| crystal | space group | functional | remark | result |
|---|---|---|---|---|
| ZnAlAsTe | R3m | r²SCAN | - | hole mass (harmonic mean over directions) 0.252 m_e |
| Zn$_2$Hg$_2$CdS$_5$ | R3m | r2SCAN+D3(BJ) | - | hole mass (harmonic mean over directions) 0.287 m_e |
| CdNaP | P6$_3$/mmc | vdW-DF3-opt1 | doubtful: the gap is so narrow that the bands may be inverted | hole mass (harmonic mean over directions) 0.055 m_e |
| AlCd$_2$LiS$_4$ | I$\bar{4}$2m | r2SCAN+rVV10+SOC | - | hole mass (harmonic mean over directions) 0.557 m_e |
| CdCa$_4$SrSe$_6$ | C2/m | GGA-PBEsol | - | hole mass (harmonic mean over directions) 0.400 m_e; shear modulus (Hill average) 30.25 GPa; Young's modulus (Hill average) 76.18 GPa; highest zone-centre vibration of the computed cell 231.8 cm⁻¹; Poisson's ratio (Hill average) 0.259; longitudinal speed of sound in a polycrystal 4.539 km/s |
| SnAu$_2$SSe$_2$ | Cmc2$_1$ | LDA | - | hole mass (harmonic mean over directions) 0.931 m_e |
| InCuMg$_2$Se$_4$ | I$\bar{4}$2m | GGA-PBEsol | - | hole mass (harmonic mean over directions) 0.309 m_e; shear modulus (Hill average) 17.77 GPa; Young's modulus (Hill average) 48.06 GPa; elastic constant C11 67.78 GPa; elastic constant C12 48.53 GPa |
| SnNa$_2$GeI$_6$ | R3 | HSE | - | hole mass (harmonic mean over directions) 0.432 m_e; shear modulus (Hill average) 3.46 GPa; Young's modulus (Hill average) 8.48 GPa; elastic constant C11 10.35 GPa; elastic constant C12 3.96 GPa; elastic constant C13 2.86 GPa |